DFT results

Formula & Space group & Theory & Density of electronic states g(E) within roughly 0.2 eV on either side of the Fermi level [states/eV per atom] \\
\hline
Cr2Ni2C & R-3m & AM05 & 1.358 \\